crystal; system; method; remark; result
Sb-site-doped InSb (F-43m) with 9.0×10²⁰ S atoms per cm³ (6.25% of that sublattice); periodic array of neutral dopants, at the undoped r2SCAN+rVV10 lattice, no spin-orbit coupling; HSE06 on r²SCAN geometries; not checked against measurements; "energy shift of the top of the valence band on doping, with the cores of the host atoms lined up -0.137 eV; valence-band-edge spectral weight after doping 91 %; percentage contribution of sulfur to the valence band maximum (VBM) 1.6 %; shift of the conduction band minimum on doping, referenced to the host atomic cores -0.400 eV; Bloch spectral weight of the CB edge 89 %; percentage contribution of sulfur to the conduction band minimum (CBM) 3.1 %"
P6_3mc GaN with a substitutional Sc_Ga concentration of 6.1×10²⁰ cm⁻³ (1.39% of Ga sites); periodic array of neutral dopants, at the undoped r2SCAN lattice, no spin-orbit coupling; DFT-r2SCAN; not checked against measurements; "energy shift of the top of the valence band on doping, with the cores of the host atoms lined up -0.027 eV; valence-band-edge spectral weight after doping 99 %; percentage contribution of scandium to the valence band maximum (VBM) 0.4 %; shift of the conduction band minimum on doping, referenced to the host atomic cores 0.032 eV; Bloch spectral weight of the CB edge 99 %; percentage contribution of scandium to the conduction band minimum (CBM) 0.2 %"
ZnO (P63mc) at a doping level of 1.2×10²¹ cm⁻³ (2.78% substitution of Zn by Bi); periodic array of neutral dopants, at the undoped r2SCAN lattice, no spin-orbit coupling; LAK on r²SCAN geometries; not checked against measurements; "energy shift of the top of the valence band on doping, with the cores of the host atoms lined up 0.003 eV; valence-band-edge spectral weight after doping 90 %; percentage contribution of bismuth to the valence band maximum (VBM) 0.0 %; shift of the conduction band minimum on doping, referenced to the host atomic cores 0.348 eV; Bloch spectral weight of the CB edge 76 %; percentage contribution of bismuth to the conduction band minimum (CBM) 6.0 %"
B-site-doped BAs (F-43m) with 5.7×10²⁰ C atoms per cm³ (1.56% of that sublattice); periodic array of neutral dopants, at the undoped r2SCAN lattice, no spin-orbit coupling; DFT-r2SCAN; "not checked against measurements; its carriers are neither clearly free nor bound"; "energy shift of the top of the valence band on doping, with the cores of the host atoms lined up -0.033 eV; valence-band-edge spectral weight after doping 99 %; percentage contribution of carbon to the valence band maximum (VBM) 0.7 %; shift of the conduction band minimum on doping, referenced to the host atomic cores -0.077 eV; Bloch spectral weight of the CB edge 92 %; percentage contribution of carbon to the conduction band minimum (CBM) 5.0 %"